With ωB97X-D3(BJ), we obtain for the transition state of the gas-phase protolysis Nb(CH3O)F4 + CH3OH → Nb(CH3O)2F3 + HF (singlet path) a distance between the Nb and F atoms of the bond being broken of 2.25 Å, a Nb–F Mayer BO (bond being broken) of 0.38, a distance between the H and O atoms of the bond being broken of 1.33 Å, a H–O Mayer BO (bond being broken) of 0.32, a Nb-O distance (forming bond) of 2.03 Å and a MBO(Nb···O) for the bond being formed of 0.68. Calculations on the reactant complex of the gas-phase protolysis NbClF4 + HCl → NbCl2F3 + HF (singlet) with ωB97X-D3(BJ) yield a Nb–F separation for the bond that undergoes scission in the reaction of 1.87 Å, a Nb-F Mayer bond order (bond broken by the reaction) of 0.92, a H–Cl separation for the bond that undergoes scission in the reaction of 1.29 Å, a H-Cl Mayer bond order (bond broken by the reaction) of 0.95, a d(Nb–Cl) for the bond formed by the reaction of 2.89 Å and a bond order (Mayer) of the Nb–Cl bond formed on going from reactants to products of 0.30.